Q: What does r²SCAN give for an O atom (bonded to 1 In and 2 Ga at 1.82 to 2.25 Å) in amorphous InGaZnO4 of low density (5.24 g/cm³) (defect-free, quenched sample 6) (remark: such values missed their lab check; a learned potential made the glass)?
A: The nuclear quadrupole coupling constant C_Q of ¹⁷O is 4.90 MHz and the ηQ is 0.53.